First-principles data

compound	space group	case	method	remark	result
AlN(0001)-2×2, N adatom structure, H-covered	-	reaction SiH4(g) + H* → SiH3* + H2(g) (exchange with a surface group; the molecule's H atom bonds to the surface group's H atom, and the rest of the molecule stays on the surface) at a surface N adatom, 1.00 nm² cell	transition-state theory on ωB97M-V//r²SCAN+rVV10	not checked against measurements	log rate (base 10, s⁻¹ per free site) with the gas at 1 Torr as the initial state, at 1100 °C -6.2; log rate (base 10, s⁻¹ per free site) with the gas at 1 Torr as the initial state, at 1350 °C -4.7; log rate (base 10, s⁻¹ per free site) with the gas at 1 Torr as the initial state, at 1600 °C -3.5
vapor-phase elimination of atomic Cl from GaCl₂Br to give GaClBr	-	-	B2GP-PLYP-D3(BJ)//ωB97X-D3(BJ)	not checked against measurements	bond dissociation energy (BDE) at 0 K 4.05 eV
the aqueous oxidation of the Si-Si bond of Si(SiH3)2(OH)-SiH3 (a cluster model of silicon) by HO2⁻	-	6 further explicit waters, etchant at 1 mol/L, multistep oxidation	r²SCAN-D4/SMD//B3LYP-D4	this method missed its lab check	ΔG‡ at 25 °C (maximum rise in G from the reactants or any prior minimum) 39.0 kJ/mol; per-bond log10 TST rate (rate in s⁻¹) for 1 M etchant at T = 25 °C 6.0
wurtzite-structure AlN with 27.1% of its cation sites occupied by Sc	-	stress-free, one quasi-random Al35Sc13N48 cell	GGA-PBEsol	the same calculation in r2SCAN+rVV10 missed its lab check	electromechanical coupling factor kt² 18.4 %
first intermediate in the aqueous oxidation of the Ge-Si bond of Ge(GeH3)2(OH)-SiH3 (a cluster model of SiGe) by HO2⁻	-	3 further explicit waters, etchant at 1 mol/L, multistep oxidation; at this point: with the bond whole	ωB97M-V/SMD//B3LYP-D4	-	bond order (Wiberg) of the Ge–Si linkage to the departing fragment 0.89; IAO charge on the central Ge atom 0.33 e; IAO charge on the leaving Si 0.59 e
wurtzite gallium mononitride	#186	vacancy-boron pair (V(Ga)–B(Ga)), net spin 2 μB at charge +1 and 3 μB at charge 0	HISS	the same atoms are lower as another defect; may be a broken-symmetry spin state; the spin is unsure; such values missed their lab check	E_em for electron capture at q = +1 (vertical, if radiative) 2.13 eV; optical ionization energy (vertical) for electron detrapping from charge 0 3.48 eV; classical (Franck-Condon) emission energy for radiative hole capture at charge 0 0.58 eV; E_abs for hole photoemission to the valence band from q = +1 (vertical) 1.92 eV
elementary step *SiBr₂Cl₂ → *SiBr₂Cl + *Cl on the Si/Ti-terminated (131) facet of TiSi₂ (C54 structure, a < b < c)	-	-	r²SCAN+rVV10//rev-vdW-DF2	not checked against measurements	surface reaction energy ΔE, each adsorbate in its own cell -2.71 eV
CsCl-type ScAg	-	r2SCAN structure	r²SCAN with spin–orbit coupling + Boltzmann transport with a constant mean free path	the same calculation in r2SCAN missed its lab check	ordinary R_H at 295 K (low-field limit, negative if electron-like) 0.499 ×10⁻¹⁰ m³/C
GaAs (F-43m) with 6.25% of the Ga atoms replaced by Cd (1.4×10²¹ cm⁻³)	-	periodic array of neutral dopants, at the undoped r2SCAN lattice, no spin-orbit coupling	HSE06 on r²SCAN geometries	not checked against measurements	Fermi level penetration into the valence band (rigid bands of the pure host, same hole density) 0.354 eV; rigid-band DOS at E_F of the host at the same p-type carrier concentration 6.2e+21 per eV per cm³
the gas-phase reaction Si(CH3)2(N(CH3)2)2 + C6H5OH → Si(CH3)2(OC6H5)(N(CH3)2) + HN(CH3)2	-	second reactant: a molecular model of a phenolic hydroxyl; surface modeled: an oxidised carbon mask, or a resist	PW6B95-D3(BJ)//ωB97X-D3(BJ)	not checked against measurements	ΔH of reaction at 298 K -51.2 kJ/mol
hydrogen-terminated silicon (100)-(2×1) with one hydrogen atom at each end of every dimer	-	band of the symmetric Al-C stretch of CH3 bonded to Al (mixed with the rock of CH3 bonded to Al; one mode per cell) at the reacting site after the step Si-H* + AlMe3 → Si-AlMe2* + CH4, 1.2 nm² cell	GGA-PBEsol	the product may have lower forms	vibrational frequency in the harmonic approximation 570 cm^-1
orthorhombic strontium hafnium oxide (SrHfO₃)	#62	-	LDA	-	low-frequency dielectric constant (at 0 K) 27.8
hexagonal elemental ruthenium (Ru)	#194	step edge parallel to [-12-10] (vicinal tilt toward (0001)) between (10-11) terraces, unreconstructed, terrace ending in a close pair of planes, one layer high, from the vicinal (10-12) surface with terraces 6.0 Å wide, lowest-energy edge termination in PBEsol, whose least coordinated atom is Ru with 7 neighbours	r²SCAN+rVV10 on rescaled PBEsol geometries	this method missed its lab check; depends on the convention for the terraces' area, here their perpendicular projection	formation energy per step-edge period 403 meV; step formation energy β per unit length 149.2 meV/Å
gas-phase reaction HfI4 + Si(OH)(OSiH3)3 → Hf(OSi(OSiH3)3)I3 + HI	-	second reactant: a molecular model of a lone silanol; surface modeled: silica	PW6B95-D3(BJ)//ωB97X-D3(BJ)	not checked against measurements	ΔH of reaction at 298 K -39.5 kJ/mol
amorphous multicomponent oxide with In, Ga and Zn cations in a mole ratio of 2:2:1	-	H atom (neighbours In at 1.82 Å (which has 5 O), In at 2.06 Å (5 O); nearest O at 2.54 and 2.63 Å) at interstitial H (charge -1; as H on metal; nearest metals In at 1.8 Å, In at 2.1 Å, Ga at 3.3 Å, Zn at 3.4 Å and In at 3.6 Å)	LAK on r²SCAN geometries	such values missed their lab check, which had only other elements; a learned potential made the glass; usually not the lowest form at this charge	quadrupolar coupling C_Q(²H) 0.050 MHz; electric-field-gradient (EFG) asymmetry η 0.48
the aqueous cleavage of the Si-Ge bond of Si(GeH3)(OH)2-GeH3 (a cluster model of SiGe) by HF with HCl	-	3 further explicit waters, etchant at 1 mol/L, its parts already together, associative path	ωB97M-V/C-PCM//B3LYP-D4	this method missed its lab check; the change with temperature is unreliable; ωB97M-V's barriers for Ge and SiGe are far above those from measured etch rates	log10 of the Eyring rate constant per bond (s⁻¹) at 80 °C and 1 M preassociated etchant -0.9
decomposition of surface-bound WO₂Br to surface-bound WO₂ and bromine adatom on W(110)	-	-	r²SCAN+rVV10//rev-vdW-DF2	the same calculation in rev-vdW-DF2 missed its lab check; an earlier saddle may be higher	E_TS − E_IS, with the adsorbed reactant as initial state 0.32 eV
amorphous HfO2 on amorphous In3GaZn2O8	-	O atom (bonded to 3 Hf at 2.12 to 2.34 Å; 3.5 Å from the defect's centre; 2.1 Å into the amorphous HfO2 from the interface) at an O vacancy (charge +2; 4.4 Å into the amorphous HfO2 from the interface) in a stack	r²SCAN ΔSCF on HSE06 geometries	atoms' shifts narrowly missed their lab check; one small model of the interface; includes a wider rearrangement of the stack; atoms move off their sites; the defect has rebonded away from its first site	E_B(O 1s, with defect) − E_B(O 1s, same atom without defect) 1.06 eV
amorphous Ga-Zn-O with Ga:Zn = 1:5	-	Ga atom (bonded to 4 O at 1.81 to 1.91 Å), defect-free, quenched sample 1	r²SCAN	such values missed their lab check; a learned potential made the glass	gallium-71 quadrupolar coupling C_Q 14.4 MHz; electric-field-gradient (EFG) asymmetry η 0.25
gaseous Rh(O2CH)⁺	-	doublet, cation of: (formato)rhodium	ωB97X-D3(BJ)	-	distance from the rhodium centre to a ligand oxygen atom 1.973 Å; O–Rh–O angle 65 °
gaseous FeOBr2⁻	-	sextet, anion of: dibromooxoiron	ωB97M-V//ωB97X-D3(BJ)	the quartet is spin-contaminated, so the true gap may differ much	relative electronic energy of the quartet state (sextet = 0) 0.24 eV
gas-phase dissociative ionization e⁻ + Mo(NtBu)2(OH)2 → Mo(NtBu)2(OH)⁺ + OH + 2 e⁻	-	-	r²SCAN-D4//ωB97X-D3(BJ)	not checked against measurements	thermodynamic threshold (T = 0 K) 11.28 eV
loss of one H atom from adsorbed CH₃CCH to the Al/Ni-terminated NiAl(110) surface, leaving CH₃CC* and H*	-	-	harmonic transition-state theory on optB88-vdW//rev-vdW-DF2	the same calculation in rev-vdW-DF2 missed its lab check on barriers	log10 of the rate constant of the forward reaction in s⁻¹ at 200 °C 0.1; log10 of the rate constant of the forward reaction in s⁻¹ at 300 °C 2.5; log10 of the rate constant of the forward reaction in s⁻¹ at 400 °C 4.3; log10 of the backward rate constant in site⁻¹ s⁻¹ at 300 °C and unit coverages 4.9; common logarithm of the reaction probability per molecule striking the surface from the gas at 300 °C 0.0
initially bare Pt(111), after adsorbing 3.7 I per nm²	-	reaction 1/2 I2(g) → I(surface), 0.80 nm² cell	RPBE//r²SCAN+rVV10	r2SCAN+rVV10 missed its lab check; r2SCAN+rVV10's magnetism here may be an artefact	mean reaction energy between zero coverage and this coverage -1.04 eV; mean ΔE_rxn from 1.2 nm⁻² up to this coverage -0.98 eV
am-InGaZnO₄	-	O atom (bonded to 1 In, 1 Ga and 2 Zn at 1.88 to 2.23 Å), defect-free, quenched sample 3	LAK on r²SCAN geometries	such values missed their lab check; a learned potential made the glass	C_Q(¹⁷O) -2.87 MHz
aqueous conversion of [Al(C4H4O6)(H2O)4]⁺ (octahedral, singlet, ligand bound by 1 alcohol O and 1 carboxyl O, protonated at alcohol O and carboxyl O) to [Al(C4H4O6)(H2O)5]⁺ (octahedral, singlet, ligand bound by 1 carboxyl O, protonated at alcohol O ×2)	-	balanced by liquid water; ligand, in any protonation state: L-tartrate	ωB97M-V/SMD//B3LYP-D4 with no outer waters	not checked against measurements	ΔG°(25 °C) 19.3 kJ/mol
the Σ27 (552)[1-10] symmetric tilt grain boundary in CsCl-type RuAl	-	-	r²SCAN	not checked against measurements	grain boundary formation energy 1.704 J/m2; GB excess volume per unit area 0.40 Å
am-Ga₂O₃	-	O atom (neighbours Ga at 1.88 Å (which has 4 O), Ga at 1.89 Å (3 O), Ga at 1.92 Å (4 O); 2.89 Å from the defect) at an O vacancy (charge +1; the missing O was bonded to 3 Ga; nearest metals Ga at 1.8 Å, Ga at 1.8 Å, Ga at 1.9 Å, Ga at 3.4 Å and Ga at 3.5 Å)	LAK on r²SCAN geometries	not checked against measurements; a learned potential made the glass; this form is never the stable one in HSE06	¹⁷O isotropic hyperfine coupling constant -62.1 MHz; oxygen-17 principal hyperfine parameter A of smallest magnitude -49.4 MHz; principal value of A(¹⁷O) with the second-largest magnitude -49.9 MHz; ¹⁷O hyperfine tensor eigenvalue of greatest magnitude -87.1 MHz
unsupported 2-cation-layer HfO₂ (111) slab cleaved from the monoclinic P21/c phase	-	in-plane lattice relaxed, with areas as cut, bare	r²SCAN+rVV10	not checked against measurements; the film left that phase as it relaxed, and what it became depends on the search	effective coordination number in cation layer 1 from the surface, averaged over both faces 6.9
silicon-rich hydrogenated amorphous silicon nitride (SiN:H) with 13% H (modelled as Si52N56H16)	-	reaction Si-N + HF → Si-F + H-N of one molecule with one Si-N bond, at one 1.75 Å bond picked for a low transition state, with the attacked Si bonded to 3 N and 1 Si, and the leaving N to 3 Si at angles of 113° and 116° to the bond	transition-state theory on r²SCAN+rVV10	not checked against measurements; the glass is a bond-switching model; rough, as the saddle's unstable mode wasn't resolved; the attacked bond doesn't fully break; no tunnelling or back reaction	log10 prefactor (s⁻¹, incl. ZPE term, 25 °C) 13.5; log10 of the rate constant in s⁻¹ from the pre-reaction complex at 400 °C 9.6; base-10 logarithm of the per-bond reaction rate in s⁻¹ under equilibrium with the gas phase (p = 1 bar, T = 400 °C) 8.3; log10 prefactor (s⁻¹, incl. ZPE term, 400 °C) 12.8; log10 of the rate constant in s⁻¹ from the pre-reaction complex at 900 °C 10.8; base-10 logarithm of the per-bond reaction rate in s⁻¹ under equilibrium with the gas phase (p = 1 bar, T = 900 °C) 7.2
H interstitial near the amorphous HfO₂/amorphous Al₂O₃ interface	-	2.3 Å into the amorphous HfO2 from interface 2, bonded to 1 O at charge +1, bonded to 2 Hf at charge -1	r²SCAN	one site in one model; a metastable level in HSE06; the H stays a proton, with its electrons on the stack's own atoms; its depth differs with its charge; the same calculation in HSE06 missed its lab check	E(0/-1) − E_V, with E_V of amorphous HfO₂ 1.69 eV
surface decomposition of MoOBr₃* to MoOBr₂* + Br* on the Si termination of tetragonal-phase MoSi₂(112)	-	-	harmonic transition-state theory on r²SCAN+rVV10//rev-vdW-DF2	the same calculation in rev-vdW-DF2 missed its lab check on barriers	log10 of the rate constant of the forward reaction in s⁻¹ at 200 °C 8.6; log10 of the rate constant of the forward reaction in s⁻¹ at 300 °C 9.3; log10 of the rate constant of the forward reaction in s⁻¹ at 400 °C 9.7; log10 of the backward rate constant in site⁻¹ s⁻¹ at 300 °C and unit coverages 3.6